Calculated properties

compound; symmetry; system; theory; QTAIM charge of the Pt atom with the defect in the +2 charge state [e]; QTAIM charge of the Pt atom with the defect in the +1 charge state [e]; QTAIM charge of the Pt atom with the defect in the 0 charge state [e]; QTAIM charge of the Pt atom with the defect in the -1 charge state [e]; QTAIM charge of the Pt atom with the defect in the -3 charge state [e]
cubic Sc2O3; Ia-3; Pt on Sc's site, on the 24d site with 6 O neighbours at a mean 2.12 Å; r²SCAN; 1.77; 1.56; 1.24; 0.84; -0.08